Computed values

Q: What does r²SCAN give for In6P2AsSb3 in P3m1?
A: The bulk modulus K is 51 GPa.